Computed values

| compound | space group | system | functional | remark | result |
|---|---|---|---|---|---|
| wurtzite AlN | P63mc | P on Al's site, charge +2, no free-carrier scattering, 1e20 defects/cm³ | PBEsol (partly with r2SCAN force constants) + T-matrix and Boltzmann transport | the same calculation in r2SCAN missed its lab check on dopants that give free carriers; the defect's scattering is probably a little low | average phonon-defect scattering rate at 2 THz 0.067 ns⁻¹; average phonon-defect scattering rate at 3 THz 0.45 ns⁻¹; average phonon-defect scattering rate at 4 THz 1.8 ns⁻¹; average phonon-defect scattering rate at 6 THz 15 ns⁻¹; average phonon-defect scattering rate at 8 THz 56 ns⁻¹; average phonon-defect scattering rate at 12 THz 59 ns⁻¹ |
| *Mo(NH)Cl → *MoCl + *NH on β-Mo2N(001) (Mo/N-terminated) | - | - | r2SCAN+rVV10//rev-vdW-DF2 | this method puts whole depositions too far uphill | ΔE_rxn (species adsorbed separately) 0.67 eV |
| RuAl | No. 221 | Pt diffusion via vacancies, occupying the Al lattice site, associated with a missing Al atom | r2SCAN | this method missed its lab check; a lower, disordered structure isn't counted; a structure wasn't relaxed in its final electronic state; an upper bound; the vacancy wasn't relaxed in its final electronic state | Q at fixed vacancy concentration 2.91 eV |
| Si(110) with a monolayer of H (one on each outermost Si atom) | - | etch step (*Si)(*SiH)2SiF + HF(g) + HF(g) → (*SiH)2SiF2 + *SiH + HF(g) (HF breaking the Si-Si back bond, with a second HF as the proton's relay), lateral cell size: 1.25 nm² | r2SCAN+rVV10 | - | zero-point contribution to the activation barrier measured from the adsorbed reactant -0.10 eV; ZPE correction to the transition-state energy relative to the separated reactants 0.04 eV; ZPE correction to the coadsorption energy of both molecules before reaction 0.14 eV; ZPVE term in ΔEr (sep. reactants → sep. products) 0.02 eV |
| amorphous In-Zn mixed oxide with a molar In-to-Zn ratio of 1:5 | - | O atom (bonded to 1 In and 3 Zn at 1.94 to 2.20 Å), sample 2, generated by quenching, no defect introduced | r2SCAN with semicore states | such values missed their lab check; a learned potential made the glass; the sign means little, as η is near 1 | C_Q (e²qQ/h) of ¹⁷O 1.79 MHz |
| dissociation of adsorbed CH3CNCH2 into adsorbed CH2CNCH2 and H on the Al/Rh-terminated RhAl(110) surface | - | - | harmonic transition-state theory on r2SCAN+rVV10//rev-vdW-DF2 | the same calculation in rev-vdW-DF2 missed its lab check on barriers | log10 of the forward rate constant in s⁻¹ at 200 °C 8.9; log10 of the forward rate constant in s⁻¹ at 300 °C 9.6; log10 of the forward rate constant in s⁻¹ at 400 °C 10.1; log10 of the reverse rate coefficient in s⁻¹ per surface site at 300 °C, for unit coverages of the reacting species 6.1 |
| HF-mediated Si–N bond cleavage in the Si(NH2)3-NHSiF3 cluster model of SiN_x in water | - | 3 extra explicit H2O, [etchant] = 1 M, associative pathway | r2SCAN-D4/SMD//B3LYP-D4 | this method missed its lab check | free energy of the Si–N bond-breaking transition state TS4 relative to the isolated reactants at 25 °C 2.6 kJ/mol; ΔGPC relative to isolated reactants (T = 25 °C) -81.3 kJ/mol |
| the reaction SiHOH* → OH* + SiH* on Ru(0001) | - | - | r2SCAN+rVV10//rev-vdW-DF2 | not checked against measurements; a bond is so stretched that an adsorbate may be little more than its pieces | ΔE_rxn (species adsorbed separately) 0.90 eV |
| TiN(001)/a-HfO2/TiN(001) stack with 5.2 extra O atoms per nm² | - | O vacancy (4.2 Å into the amorphous HfO2 from the electrode's outer plane; nearest its centre are O at 0.2 Å, Hf at 1.9 Å and Hf at 2.1 Å) in a stack | PBEsol on r2SCAN geometries | atoms' shifts narrowly missed their lab check; one small model of the interface; the stack has a lower, rebuilt form; includes a wider rearrangement of the stack; atoms move off their sites; the defect has rebonded away from its first site | defect-induced initial-state O 1s core-level shift for one atom 3.3 Å from the defect center 0.09 eV; initial-state contribution to the defect-induced O 1s binding-energy shift ΔEB, averaged over 3 atoms at a distance of 3.5 Å from the defect center 0.11 eV; defect-induced initial-state O 1s core-level shift for one atom 3.6 Å from the defect center 0.13 eV |
| dimerized Ge(100)-(2×1) with one terminal Ge-H bond per dimer atom | - | etch step (*Ge)2(*GeH)GeH + H2O(g) + H2O(g) → (*Ge)(*GeH)GeH(OH) + *GeH + H2O(g) (H2O breaking the Ge-Ge back bond, with a second H2O as the proton's relay), lateral cell size: 1.28 nm² | transition-state theory on HSE06-D3(BJ)//r2SCAN+rVV10 | r2SCAN+rVV10 missed its lab check on barriers | log10 of the rate constant in s⁻¹ for passage from the adsorbed state through the TS at 25 °C -22.3; log10 of the rate constant in s⁻¹ for passage from the adsorbed state through the TS at 250 °C -8.5; log10 of the rate constant in s⁻¹ for passage from the adsorbed state through the TS at 600 °C -1.3 |
| Cu | No. 225 | randomly located hydrogen interstitial defects (H_i), mean over directions with stationary atoms, 5.8 defects for every 100 sites of the host lattice | r2SCAN + Kubo-Greenwood on PBEsol geometries | not checked against measurements | residual (zero-temperature) resistivity 7.1 μΩ cm; residual resistivity per unit defect concentration 1.2 μΩ cm per % of sites |
| m-HfO2 | - | point defect Li_Hf, charge-state-specific ground-state geometry | HSE06 | not checked against measurements | Fermi level above EV at which the stable charge state changes between -1 and -3, for a hydrostatic volume change of -1.5% 1.766 eV; Fermi level above EV at which the stable charge state changes between -1 and -3, for a hydrostatic volume change of +1.5% 1.676 eV; defect level E(-1/-3) − Ev, (001) biaxial strain of -2% 1.901 eV; defect level E(-1/-3) − Ev, (001) biaxial strain of +2% 1.616 eV; (-1/-3) charge transition level above the VBM at -1% strain under uniaxial stress along [100] 1.752 eV; (-1/-3) charge transition level above the VBM at +1% strain under uniaxial stress along [100] 1.689 eV |
| the gas-phase dissociation ZnCl(NH2) → Zn(NH2) + Cl | - | - | CCSD(T)//ωB97X-D3(BJ) | not checked against measurements | bond cleavage energy at 0 K 4.69 eV |
| calcium- and vanadium-codoped wurtzite AlN, with 8.33% and 4.17% of cation sites occupied, respectively | - | stress-free, Al42Ca4V2N48 SQS supercell, one configuration | r2SCAN | the same calculation in r2SCAN+rVV10 missed its lab check | thickness-extensional coupling factor squared, k_t² 7.5 % |
| a-InGaZnO (In:Ga:Zn = 1:3:2) | - | Ga atom (neighbours O at 1.83, 1.86, 1.87 and 1.89 Å; nearest metal Ga at 3.09 Å; 2.32 Å from the defect) at interstitial H (charge +1; as a hydroxyl; nearest metals Ga at 2.3 Å, Zn at 2.4 Å, Ga at 3.3 Å, Zn at 3.3 Å and Zn at 3.4 Å) | LAK ΔSCF on r2SCAN geometries | not checked against measurements; a learned potential made the glass; without the cell's charged background, about 0.2 eV higher per unit of positive charge | Ga 2p BE shift vs. mean Ga BE of the defect-free film 0.73 eV |
| 3C-SiC | F-43m | Hf on C's site, neutral, Hf relaxed off the site, like an interstitial beside a vacancy | r2SCAN | - | off-center displacement of Hf 1.05 Å |
| SiBCN (amorphous, 8 at% H, model formula Si28B24N54C8H10) | - | reaction Si-N + H2O → Si-OH + H-N of one molecule with one Si-N bond, at one 1.74 Å bond picked as typical, with the attacked Si bonded to 4 N, and the leaving N to 1 B and 2 Si at angles of 116° and 121° to the bond, at the transition state | r2SCAN+rVV10 | the glass is a bond-switching model; other bonds change too; the attacked bond doesn't fully break | imaginary frequency ν‡ with the rest of the glass network frozen 1086 1/cm; separation between the Si under attack and the departing N 1.91 Å; d(Si–O) between the attacked atom and the O from the molecule 1.85 Å; distance of the transferred hydrogen atom from the molecule's oxygen atom 1.29 Å; distance between the leaving-group nitrogen and the transferring hydrogen 1.24 Å |
| InP | No. 216 | constant hydrostatic P = 4 GPa, tension ∥ [111], other σij relaxed, σ and ε referenced to the state under P alone | r2SCAN | - | σ_true (tension, ε = 1%) 1.19 GPa; σ_true (tension, ε = 2.5%) 3.00 GPa; σ_true (tension, ε = 5%) 5.97 GPa; σ_true (tension, ε = 7.5%) 8.92 GPa; σ_true (tension, ε = 10%) 11.6 GPa; σ_true (tension, ε = 12.5%) 14.0 GPa |
| gas-phase dissociation GaMe3(C2H4)⁺ → GaMe2(C2H4) + CH3⁺ | - | - | ωB97M-V//ωB97X-D3(BJ) | not checked against measurements | dissociation energy at 0 K 4.34 eV |
| polar Pca2₁ HfO2 with cation-site fractions of 6.25% Y and 6.25% Nb | - | one Hf28Y2Nb2O64 quasi-random supercell as a single-domain (001) film, equibiaxial strain of +2%, Voigt axes set with 1 on the long axis and 3 on the polarization vector counted from the fluorite structure | PBEsol | not checked against measurements | C44 82 GPa; C55 66 GPa; C66 103 GPa |
| a-InGaZnO (In:Ga:Zn = 4:1:1) | - | O atom (bonded to 3 In and 1 Zn; 3.20 Å from the defect) at interstitial H (charge -1; as a hydroxyl; nearest metals In at 2.4 Å, In at 2.4 Å, In at 2.5 Å, In at 2.9 Å and Ga at 3.0 Å) | LAK on r2SCAN geometries | such values missed their lab check; a learned potential made the glass; metals trap two of the electrons, and in HSE06 such forms are almost never as stable as charge +1; includes a lasting rearrangement of the glass | C_Q (e²qQ/h) of ¹⁷O 2.05 MHz |
| MnP-type PdSi | - | - | TASK | not checked against measurements | product of bulk resistivity and electron mean free path for current along a, with constant mean free path 10.6 ×10⁻¹⁶ Ω m²; resistivity–mean free path product for transport along b, constant-λ approximation 15.2 ×10⁻¹⁶ Ω m²; product of bulk resistivity and electron mean free path for current along c, with constant mean free path 16.4 ×10⁻¹⁶ Ω m²; ρλ averaged over directions at constant λ 13.6 ×10⁻¹⁶ Ω m² |
| Pd adatom on a Fe2P-type Pd2Si(10-10) surface terminated by both Pd and Si atoms | - | ideal surface with the energetically preferred termination | RPBE | not checked against measurements; the crystal distorts easily, so it may depend on the cell | E_f,eff (300 °C, stoichiometric bulk reference) 0.15 eV |
| ZrC | No. 225 | cleavage along the (110) plane, cleaved between atomic layers 1.67 Å apart, each surface terminated by both Zr and C | RPBE on rescaled r2SCAN geometries | not checked against measurements | relaxed work of separation W_sep in the 1×1 surface cell (both surfaces combined) 6.06 J m⁻²; unrelaxed work of separation (both surfaces combined) 6.62 J m⁻²; peak cohesive stress in unrelaxed cleavage, approximated by the stress at r2SCAN's peak-stress opening 40.7 GPa |
| Sn-doped polar orthorhombic HfO2 (Pca2₁) with Sn on 18.8% of cation sites | - | fully relaxed, one Hf26Sn6O64 special quasirandom structure (SQS), single-domain, x_1 along the long axis and x_3 along P, with P referenced to fluorite | LDA | not checked against measurements | d33,f with in-plane substrate clamping, along c -5.28 pm/V |
| polar Pca2₁ ZrO2 containing Sr on 3.12% of cation sites together with compensating O-site vacancies on 1.56% of O sites | - | (001) film, εxx = εyy = 0%, single SQS cell (Zr31SrO63) | r2SCAN+rVV10 | - | mean Born effective charge on Sr atoms 2.65 e; mean Born effective charge on Zr atoms 5.35 e; mean Born effective charge on O atoms -2.67 e |
| polar Pca2₁ Hf0.5Zr0.5O2 with cation-site fractions of 12.5% Sc and 12.5% Nb | - | stress-free, Hf12Zr12Sc4Nb4O64 SQS supercell, one configuration | r2SCAN+rVV10 | not checked against measurements | a-axis length 5.233 Å; b 5.009 Å; unit-cell edge c 5.042 Å |
| TiAl3 | I4/mmm | N trapped at a vacancy of Al, the lowest of the inequivalent Al sites, N next to 3 Al and 2 Ti | r2SCAN | not checked against measurements | binding energy Eb between the vacancy and the N interstitial (zero-point vibrations omitted, positive if binding is favourable) 1.05 eV; ZPE-corrected binding energy of interstitial nitrogen to the vacancy (positive for attraction) 1.05 eV |
| CuAu-ordered Ga0.5Al0.5As | No. 115 | point defect Au_i, alloy with ordered site occupancies | r2SCAN with HSE06 band edges | a lower state may be missing | ZPL energy for hole capture by the -1 charge state 1.11 eV; structural relaxation energy after a defect of charge -1 captures a hole 0.33 eV; full width at half maximum of the emission band at 300 K for hole capture at charge -1 0.32 eV |
| the gas-phase reaction Hf(CH3)2Cp2 + B(OH)(OSiH3)2 → Hf(OB(OSiH3)2)(CH3)Cp2 + CH4 | - | second reactant: a molecular model of boron's hydroxyl; surface modeled: silica | PW6B95-D3(BJ)//ωB97X-D3(BJ) | not checked against measurements | H(TS) − H(separated reactants) at 298 K on the singlet (S = 0) surface 14.8 kJ/mol |
| Al substituting for Ta in amorphous Ta40W35Si25 | - | site-averaged | PBEsol on r2SCAN geometries | not checked against measurements; a learned potential made the glass; only 2 sites gave a value; sites were chosen for an easy hop of the host's atom | defect-pair binding energy with a neighbouring V_Ta (positive: attractive, negative: repulsive) 0.07 eV; hopping barrier to a neighbouring vacant Ta site 0.08 eV; activation energy of the vacancy hop relative to that of Ta itself (difference in barriers minus vacancy binding) -0.86 eV |
| a-Si3N4 with 4.3 NH2/nm² and 4.3 NH/nm² | - | reaction NH2* + nPrCOOH → C4H7O2* + NH3 (nPrCOOH = butanoic acid), 1.16 nm² supercell, gas pressure 10 Pa | transition-state theory on HSE06-D3(BJ)//r2SCAN+rVV10 | r2SCAN+rVV10 missed its lab check on sticking probabilities; its edge-sharing tetrahedra may be unusually reactive; one patch of a glass that a learned potential made; the slab has a lower form | log10 of the net rate per site in s⁻¹ at 150 °C, ignoring competing reactions 0.0; log10 of the net rate per site in s⁻¹ at 250 °C, ignoring competing reactions 0.0; log10 of the net rate per site in s⁻¹ at 350 °C, ignoring competing reactions -0.2; log10 of the net rate per site in s⁻¹ at 450 °C, ignoring competing reactions -0.2 |